tetragonal Ti₅Mn₄Ru (space group P4/mmm); r2SCAN + spin-orbit coupling; magnetic anisotropy constant: -0.11 MJ/m³; magnetic anisotropy energy: -0.024 meV per magnetic atom
tetragonal LaIrSiP (space group P4/nmm), 193Ir Mössbauer effect; r2SCAN; quadrupole splitting (Ir): 0.10 mm/s; field gradient Vzz (Ir): 0.66 ×10²¹ V/m²; field gradient's asymmetry (Ir): 0.00
rhombohedral ordered Sn₀.₅Ge₀.₅Te (space group R3m); r2SCAN+rVV10; rms displacement along one axis at 0 K (Sn): 0.045 Å; rms displacement along one axis at 0 K (Ge): 0.050 Å; rms displacement along one axis at 0 K (Te): 0.043 Å
monoclinic CdOsBr₆ (space group C2/m); r2SCAN+rVV10; field gradient Vzz (Os): 26.7 ×10²¹ V/m²; field gradient's asymmetry (Os): 0.04; quadrupole coupling size (Os): 554 MHz; highest NQR line (Os): 277 MHz
orthorhombic NbIrPd (space group Cmcm); r2SCAN; quadrupole coupling size (Ir): 458 MHz; highest NQR line (Ir): 229 MHz; field gradient's asymmetry (Pd): 0.16
rhombohedral CaAl₂O(BO₃)₂ (space group R-3c), O vacancy, 6a position (0, 0, 0.25), optimal growth conditions for forming this defect; r2SCAN with HSE06 band edges (remark: further charges may be stable); formation energy with Fermi level at valence band top (charge +2): -4.27 eV
monoclinic C₄H₇NO₄ (space group P2₁); r2SCAN+rVV10; rms displacement at 298 K (O, a): 0.145 Å; rms displacement at 298 K (O, b): 0.199 Å; rms displacement at 298 K (O, c): 0.118 Å; rms displacement at 298 K (N, a): 0.127 Å; rms displacement at 298 K (N, b): 0.127 Å; rms displacement at 298 K (N, c): 0.107 Å
33R-SiC, n-type carriers; HSE06 + spin-orbit coupling; Seebeck coefficient at 600 K (doping 1e+18 per cm³): -602 μV/K; Seebeck coefficient at 600 K (doping 1e+19 per cm³): -404 μV/K; Seebeck coefficient at 600 K (doping 1e+20 per cm³): -214 μV/K; Seebeck coefficient at 600 K (doping 1e+21 per cm³): -67 μV/K
cubic Ba₄Sb₆O₁₉ (space group I23), W replacing Sb, growth conditions most conducive to defect formation; r2SCAN with HSE06 band edges (remark: further charges may be stable); formation energy with Fermi level in mid gap: 0.98 eV
orthorhombic CaMg₂PtAl₃Ge₂ (space group Amm2); r2SCAN; field gradient Vzz (Pt): 5.97 ×10²¹ V/m²; field gradient's asymmetry (Pt): 0.17
LaAuGe (space group P-6m2); r2SCAN; quadrupole coupling size (Au): 532 MHz; highest NQR line (Au): 266 MHz
trigonal YBiTeO₆ (space group P-31c), hole-type charge carriers; HSE06 + spin-orbit coupling; highest power factor over relaxation time (with a coefficient of at least 100 microvolt per K, 600 K): 16 ×10¹⁰ W/(m K² s)
orthorhombic Zr₃Ir₂PdIn₂Al (space group Amm2); r2SCAN; field gradient Vzz (Ir): 41.7 ×10²¹ V/m²; field gradient's asymmetry (Ir): 0.34; quadrupole coupling size (Ir): 822 MHz; highest NQR line (Ir): 419 MHz
monoclinic MnNi₂Pd₈ (space group C2/m); r2SCAN; field gradient Vzz (Mn): -0.72 ×10²¹ V/m²; field gradient's asymmetry (Mn): 0.69; quadrupole coupling size (Mn): 5.77 MHz; highest NQR line (Mn): 1.61 MHz; field gradient Vzz (Ni): 2.68 ×10²¹ V/m²; field gradient's asymmetry (Ni): 0.81
Eu3Rh2H12 (space group P-3m1); r2SCAN+U; Curie temperature: 18 K; mean field temperature: 24 K; Curie Weiss temperature: 23 K; magnon bandwidth: 3.2 meV; spin wave stiffness: 5.4 meV Å²; exchange stiffness: 0.24 pJ/m
orthorhombic Y₂CoIrSi₄ (space group Amm2), 193Ir Mössbauer effect; r2SCAN; quadrupole splitting (Ir): -1.28 mm/s; field gradient Vzz (Ir): -8.29 ×10²¹ V/m²; field gradient's asymmetry (Ir): 0.13